Computed values

r2SCAN gives Cu2Pd (space group I4/mmm, tetragonal) a volume of 13 Å³/atom. r2SCAN gives Li4GdBiO6 (space group C2) a calculated least direct gap of 2.42 eV and a calculated band gap with spin-orbit coupling of 2.29 eV. r²SCAN+U predicts that K2CoCl2F2 (space group C2/m) has a net moment of 0.4 μB/atom. r2SCAN predicts that ZnCuSr (space group C2/m, monoclinic) has an elastic constant (C11) of 56.6 GPa, an elastic constant (C12) of 25.9 GPa, an elastic constant (C13) of 28.6 GPa, an elastic constant (C22) of 69.3 GPa, an elastic constant (C23) of 37.0 GPa and an elastic constant (C33) of 72.7 GPa. r²SCAN+U gives TiAm2O4 (space group I4/mmm, tetragonal) a nearest neighbours (Ti–O) of 1.95 Å and a nearest neighbours (Am–O) of 2.37 Å. r2SCAN gives ZrNpPbO6 (space group P-31c, trigonal) an energy of formation of -2.8 eV/atom. r²SCAN+rVV10 shifted to the HSE06 gap gives InBiFr2I6 (space group Fm-3m, cubic) a refractive index at long wavelengths of 3.13, an electronic permittivity of 9.78, a refractive index at 589 nm of 2.61, an onset of direct absorption at 1 per μm of 0.52 eV, a calculated onset above band gap of 0.08 eV and an onset of direct absorption at 10 per μm of 1.31 eV. r2SCAN gives GaCuNiSc (space group F-43m, cubic) (remark: metallic, and in good metals electrons carry most of the heat) a bulk over shear modulus of 3.25, a longitudinal sound speed of 5.12 km/s, a transverse sound speed of 2.39 km/s, a mean sound speed of 2.69 km/s, a Debye temperature of 333 K and a minimum lattice thermal conductivity of 0.95 W/(m K). r2SCAN predicts that CaY5Mg4 (space group P4/mmm) has a shear modulus of 24.1 GPa, a Young's modulus of 59.8 GPa, a Poisson ratio of 0.24, a density of 3.25 g/cm³, a hydrostatic bulk modulus of 38.5 GPa and a universal anisotropy index of 1.9. r2SCAN gives ZnNi4La2Si3 (space group P-4m2, tetragonal) a bulk modulus of 125 GPa. r²SCAN+rVV10 shifted to the HSE06 gap gives Na2NdBiTe4 (space group P2/m) (remark: 4f levels left out) a calculated onset above band gap of 0.28 eV, an onset of direct absorption at 10 per μm of 2.52 eV, a direct absorption at 589 nm of 0.74 per μm and an efficiency of an ideal solar cell 0.5 μm thick by direct absorption of 17.0 %. r2SCAN predicts that SnHfScC (space group P-3m1, trigonal) has a reflectance (450 nm) of 47 %, a reflectance (550 nm) of 51 %, a reflectance (633 nm) of 52 % and a reflectance (650 nm) of 53 %. r2SCAN predicts that Ca2Pt2Ga3Ge (space group Cm) (remark: metallic, and in good metals electrons carry most of the heat) has a bulk over shear modulus of 1.85, a longitudinal sound speed of 3.99 km/s, a transverse sound speed of 2.24 km/s, a mean sound speed of 2.49 km/s, a Debye temperature of 278 K and a minimum lattice thermal conductivity of 0.66 W/(m K). r²SCAN+U predicts that CrNaGe2O6 pyroxene has a magnetisation of 0.31 T. r²SCAN+rVV10 predicts that TiScTe4 (space group P2/m, monoclinic) has an electrons per atom (filled shells, Sc 3d) of 1.8, an electrons per atom (filled shells, Ti 3d) of 2.8, a band centre from the Fermi level (filled shells, Ti 3d) of -1.97 eV, an electrons per atom (filled shells, Te 5s) of 1.8, a band centre from the Fermi level (filled shells, Te 5s) of -10.58 eV and an electrons per atom (filled shells, Te 5p) of 4.4. r2SCAN predicts that ScPtAl4 (space group Cmcm) has an interband ε2 (3 eV) of 16 and an interband ε2 (5 eV) of 7.8.